Computed values

ωB97X-D3(BJ) predicts that the gas-phase formation of SnClI and SiH2ClI from SnCl2 and SiH2I2 via ligand exchange has a length of the new tin–iodine bond in the first reaction product of 2.67 Å, a MBO(Sn–I) for the new bond in the first product of 1.12, a first product's Hirshfeld charge on tin of 0.42 e, a newly formed Si–Cl bond distance in product 2 of 2.04 Å, a Mayer bond order (MBO) of the newly formed Si–Cl bond in the second product of 1.18 and a q(Si) (Hirshfeld, second product) of 0.30 e. ωB97X-D3(BJ) gives the gas-phase reaction SnClI + HI → SnI2 + HCl a length of the new tin–iodine bond in the first reaction product of 2.67 Å, a MBO(Sn–I) for the new bond in the first product of 1.12, a first product's Hirshfeld charge on tin of 0.35 e, a newly formed H–Cl bond distance in product 2 of 1.28 Å and a Mayer bond order (MBO) of the newly formed H–Cl bond in the second product of 0.99.